Computed values

When Sr5Pt2CuAgSb4Cl2 (space group #160) is calculated with r2SCAN+rVV10, the G is 26 GPa and the Young modulus is 66 GPa.
We ran LDA against the same mixture relaxed again on ZnGa2GeAs4 (space group #82) (compare: mixture) and found that its LDA energy relative to the mixture of competing phases is 7 meV/atom.
We ran r2SCAN+rVV10 on Ca5YWO7F5 (space group #1) and found that its atomic volume is 13.5 Å^3/atom.
We ran DFT (r2SCAN) on Pt2B (space group #58) and found that its E_f is -0.25 eV atom⁻¹.
When Ge9Sb2 (space group #51) is calculated with DFT (r2SCAN), the E_f is 0.04 eV atom⁻¹.
We ran DFT (r2SCAN) on CdP2H (space group #14) and found that its atomic volume is 19.4 Å^3/atom.
We ran DFT (r2SCAN) on RuIr3O8 (space group #71) and found that its ρ_calc is 10.55 g/cc, its energy relative to competing phases is -1 meV/atom, its atomization energy per atom is 5.22 eV atom⁻¹ and its Fermi-level density of states is 0.42 per eV per atom.
We ran DFT (r2SCAN) on LiBa2ScSi2 (space group #115) and found that its bulk modulus K is 36 GPa.
We ran DFT (r2SCAN) on Lu2TiTa2Si4 (space group #4) and found that its magnetic moment per atom is 0.00 Bohr magnetons per atom.
We ran r2SCAN+rVV10 on La4LuON4 (space group #12) and found that its atomic volume is 17.0 Å^3/atom.
We ran r2SCAN+rVV10 on HgZnGa3As3Se2 (space group Pmn21) and found that its E_f is -0.48 eV atom⁻¹.
When Cs2Cu2SnS4 (space group #70) is calculated with r2SCAN+rVV10, the ρ_calc is 3.90 g/cc, the energy relative to competing phases is 61 meV/atom and the atomization energy per atom is 3.64 eV atom⁻¹.
We ran hybrid DFT (HSE06) on Na3CuTa3NbO12 (space group R3) and found that its computed energy band gap is 2.39 eV.
When PbSn3Nb4O12F4 (space group P-1) is calculated with r2SCAN+rVV10, the ρ_calc is 5.99 g/cc, the energy relative to competing phases is 13 meV/atom and the atomization energy per atom is 5.86 eV atom⁻¹.
Measurements on GeO2 (P3121) find a density of 4.228 g/cm³ (α-quartz type, 298 K) and a cohesive energy of 4.9094 eV per atom (hexagonal, 0 K). When α-quartz germanium(IV) oxide is calculated with DFT (r2SCAN), the ρ_calc is 4.26 g/cc and the atomization energy per atom is 4.95 eV atom⁻¹.
We ran DFT (r2SCAN) on Mo3Au2N2 (space group #194) and found that its ρ_calc is 13.01 g/cc, its energy relative to competing phases is 110 meV/atom, its atomization energy per atom is 4.96 eV atom⁻¹ and its Fermi-level density of states is 0.48 per eV per atom.
We ran DFT (r2SCAN) on NaYSn (space group #189) and found that its G is 31 GPa and its Young modulus is 76 GPa.
When RuPt (space group #166) is calculated with OFR2, the E_f is 0.09 eV atom⁻¹.
When NaGaSe2 (space group #140) is calculated with hybrid DFT (HSE06), the computed min. direct gap is 2.79 eV and the computed SOC-corrected band gap is 2.61 eV.
We ran HSE06+D3 on MoAs2S (space group #2) and found that its ρ_calc is 6.09 g/cc and its energy relative to competing phases is 92 meV/atom.
We ran r2SCAN+rVV10 on AgReTe4 (space group #14) and found that its E_f is -0.01 eV atom⁻¹.
We ran DFT (r2SCAN) on a (100) slab of NaAgAu2Hf2O6 (space group #12) and found that its ionization potential (IP) is 5.37 eV.
When Cu2Ge2Se3 (space group I213) is calculated with r2SCAN+rVV10, the bulk modulus K is 50 GPa.
When Ti6Cu8O3 (space group P-3) is calculated with DFT (r2SCAN), the E_f is -0.91 eV atom⁻¹.
When CaLu2ZrTe6 (space group C2/m) is calculated with r2SCAN+rVV10, the computed energy band gap is 0.83 eV.
When La2SiO4Te (space group #57) is calculated with r2SCAN+rVV10, the magnetic moment per atom is 0.00 Bohr magnetons per atom.
We ran DFT (r2SCAN) on RhP2O6 (space group #15) and found that its ρ_calc is 3.80 g/cc, its energy relative to competing phases is 34 meV/atom and its atomization energy per atom is 5.15 eV atom⁻¹.
We ran a learned potential, on slabs that it relaxed and DFT didn't on siliceous ferrierite (silicon(IV) oxide) (space group #71) and found that its weighted surface energy ⟨γ⟩ from the Wulff construction (slabs optimised with an ML potential, not with DFT) is 1.54 J m-2, its percentage area of the dominant form in the equilibrium habit, from slabs optimised with a machine-learned interatomic potential and not DFT is 44 %, its Wulff shape flatness (MLIP-relaxed slabs, no DFT relaxation) is 1.67, its elongation of the equilibrium crystal shape from slabs relaxed with a machine-learned potential rather than DFT is 1.01 and its sphericity of the equilibrium crystal shape from slabs relaxed with a machine-learning potential rather than DFT is 0.85.
When Cd4PoSe3 (space group I-42m) is calculated with DFT (r2SCAN), the atomic volume is 30.9 Å^3/atom.
When Zn3BeTe4 (space group #31) is calculated with r2SCAN+rVV10, harmonic, the r2SCAN frequency of the lowest optical mode at Γ (negative values denote imaginary frequencies) is 45 cm^-1, the r2SCAN wavenumber of the highest optical mode at Γ excluding the non-analytical term is 442 cm^-1, the lowest phonon frequency at cell-doubling wave vectors from r2SCAN (negative values denote imaginary modes) is 37 cm^-1, the largest imaginary phonon frequency (r2SCAN, given as negative, 0 if none) is 0 cm^-1, the max. phonon freq. (r2SCAN) is 454 cm^-1 and the avg. phonon freq. (DFT, r2SCAN) is 165 cm^-1.
We ran learned potential, on a structure that it relaxed and DFT didn't on a (001) slab of CuAl2-type dimanganese boride (slab: large) and found that its machine-learning force field (MLFF) adsorption energy ΔE_ads of H at a geometry relaxed only with the MLFF is -0.82 eV, its machine-learning force field (MLFF) adsorption energy ΔE_ads of Cl at a geometry relaxed only with the MLFF is -2.11 eV and its ΔE_H* − ΔE_Cl* (ML potential, geometry relaxed by the same potential and not by DFT) is 1.28 eV.
When Ti4VAl10Ge5 (space group #87) is calculated with DFT (r2SCAN), the atomic volume is 15.3 Å^3/atom.